DFT results

At the HSE06 level, Se-site Cl (next to 4 Ca) in BaCa2MgSe4 (Cmcm) (1 out of 16) (remark: doubtful: it includes the strain energy of another functional's geometry) shows a substitutional energy of 0.53 eV.
According to PBEsol, the (11-20) surface of IrCo7 (R-3m) (5.1 Å thick) has an E_surf of 2.79 J m-2.
According to HSE06, B-site Ga in AlB3N4 (P-43m) (1 out of 12) has a calculated widest gap in the density of states around EF of 4.863 eV and a calculated gap between the highest occupied and lowest unoccupied levels of 4.863 eV.
According to r²SCAN+SOC, Cu2GeSTe2 (Cm) has a D(E) averaged from about 0.4 eV below to about 0.4 eV above EF of 0.276 states/eV per atom.
At the HSE06 level, a neutral Ru monovacancy in RuIr3 (P4/mmm) (32-atom supercell) shows a D(E) averaged from about 0.4 eV below to about 0.4 eV above EF of 0.741 states/eV per atom.
According to r2SCAN, Nb-site In in C15 NbCr2 (Fd-3m) (1 out of 8) has a cell parameter a of 6.915 angstrom, a mean distance between the dopant and its 16 nearest neighbours of 2.893 angstrom and a ΔV_atom/V_atom of 0.082 %.
According to HSE06, Nb3CoRu2Si3 (Amm2) (remark: doubtful: it includes the strain energy of another functional's geometry) has a formation energy from the elements of -0.70 eV atom⁻¹.
According to PET-OMat-S (machine-learned potential), Zr4PtGa (I422) has a formation energy from the elements of -0.59 eV atom⁻¹.
At the r²SCAN+SOC level, SrHfPt (P4/nmm) (remark: doubtful: it includes the strain energy of another functional's geometry) shows a formation energy from the elements of -0.80 eV atom⁻¹.
At the r²SCAN+rVV10 level, Cu-site Pt (next to 2 Ag and 10 Cu) in NiAg2Cu5 (Pmmm) (1 out of 20) shows a D(E) averaged from about 0.4 eV below to about 0.4 eV above EF of 0.407 states/eV per atom.
At the PBEsol level, the (010) surface of Ag2HgGeSSe3 (Cm) (8.3 Å film) shows an E_vac − E_CBM of 4.52 eV.
According to r2SCAN, the (11-20) surface of TaSn2 (P6222) (11.6 Å thick) has a vacuum work function of 4.22 eV.
At the LDA level, Zr3Ti3CoSeS (P-6) shows a V/N of 15.8 Å^3/atom.
According to PET-OMAD-S (machine-learned potential), the (001) surface of Mg6Pt5Ag (P2/m) (6.8 Å film) has an E_surf of 1.25 J m-2.
At the HSE06 level, HfZr5Au2N2 (I4/mmm) (remark: doubtful: the cell and its end members may not have kept one structure) shows an enthalpy of mixing ΔH_mix from the Pm-3m end members Hf3AuN and Zr3AuN of -2.686 meV per atom.
At the DD-PBE0 level, a neutral O vacancy (site 1 of 3) in CdSnGeO5 (C2/c) (32-atom cell) shows a calculated widest gap in the density of states around EF of 3.181 eV and a calculated gap between the highest occupied and lowest unoccupied levels of 3.181 eV.
At the SevenNet-0 (machine-learned potential) level, K2HOCl (P21/m) shows a formation energy from the elements of -1.64 eV atom⁻¹.
At the LDA level, the (100) surface of GeSi3 (P-4m2) (hydrogen-terminated film, 13.6 Å thick) shows an ionization potential (IP) of 4.43 eV.
According to rSCAN, Ba3Zr2O6 (I4/mmm) (remark: doubtful: the average over energy may be far from the value at the Fermi level itself, and can even change the other way) has a D(E) averaged from about 0.4 eV below to about 0.4 eV above EF of 0.188 states/eV per atom.
According to r²SCAN+SOC, a neutral vanadium monovacancy (site 1 of 4) in V15Pt (Pm-3m) (32-atom supercell) has a D(E) averaged from about 0.4 eV below to about 0.4 eV above EF of 1.191 states/eV per atom.
According to PET-MAD-S 1.6 (machine-learned potential), Hg6SeSTe4 (Cm) has a Voigt–Reuss–Hill shear modulus of 12.55 GPa, a Hill Young's modulus EH of 34.21 GPa, a maximum zone-centre vibrational frequency of the computational cell of 228.7 cm^-1, an enthalpy of mixing ΔH_mix from the Cm end members Hg3SeTe2 and Hg3STe2 of 0.542 meV per atom, a Poisson's ratio from the Hill-averaged bulk and shear moduli of 0.363 and a polycrystalline longitudinal sound velocity of 2.757 km/s.
According to r²SCAN+D3(BJ), a two-dimensional (2D) nanosheet of VSe2H (R3m) (2 ML) has an E_vac − E_CBM of 4.44 eV.
According to r2SCAN, Cu-site Sb in CuBC4N4 (P-43m) (1 out of 4) has a substitutional energy of 3.28 eV.
At the GAM level, the (010) surface of Pb2Cd2S3Te (Cm) (8.2 Å thick) (remark: doubtful: the cells may differ in a second way, such as a distortion that only some of them made, so their differences needn't come from the stated change) shows a calculated band gap Eg of 1.73 eV.
According to PBEsol, P substituting for O (site 3 of 7) in La2Zr2GeO9 (C2/m) (1 in 18) has a substitutional energy of 5.50 eV.
At the r²SCAN+rVV10 level, a sheet of PtTa2S2Se4 (remark: doubtful) shows a vacuum work function of 5.28 eV.
At the PET-OMAD-S (machine-learned potential) level, the (11-20) surface of In5NAs3Sb (R3m) (8.4 Å thick) shows an E_surf of 0.31 J m-2.
At the r2SCAN level, Sn-site Y in Ti5Sn3 (P63/mcm) (1 out of 12) shows a cell parameter a of 8.075 angstrom, a c-axis lattice parameter of 5.421 angstrom, a mean distance between the dopant and its 11 nearest neighbours of 2.981 angstrom and a ΔV_atom/V_atom of 1.111 %.
According to HSE06+D3, Zr2Se3Te (Cm) has a V/N of 27.4 Å^3/atom.
At the HSE06 level, the (010) surface of Ag3TeSe4 (Pmn21) (14.5 Å thick) shows a D(E) averaged from about 0.2 eV below to about 0.2 eV above EF of 0.317 states/eV per atom.
According to MACE-MPA-0+D3(BJ) (machine-learned potential), HfZrSnS2Se4 (Cm) has a K0 of 29 GPa.
At the r²SCAN+SOC level, Y6ZnSe5 (C2/m) (remark: doubtful: it includes the strain energy of another functional's geometry) shows a formation energy from the elements of -1.81 eV atom⁻¹.